DFT results

crystal	theory	remark	result
isolated Nb atom on substrate-free 1T-PtS2 single layer with a cross-layer S vacancy pair on nearest-neighbour top and bottom sites	HSE06+rVV10 on r2SCAN+rVV10 geometries	not checked against measurements; may not be converged; the empty opening is metastable; a trap on the path costs more to leave	ΔE‡ for passage through the sheet, relative to the landing site 0.82 eV
Cr/1T-ZrS2 monolayer with one upper-face S monovacancy (one Cr atom, no substrate)	HSE06+rVV10 on r2SCAN+rVV10 geometries	not checked against measurements	out-of-plane diffusion barrier across the sheet from the top side, from the landing site 2.02 eV; E_a for penetration of the sheet from below, from the landing site 1.80 eV; activation energy for penetration of the sheet from its lowest-energy site 1.99 eV